Calculated properties

Calculations on tetragonal Nb₃InBi intermetallic [P4mm] with r2SCAN+rVV10 yield an energy of formation of -0.03 eV per atom.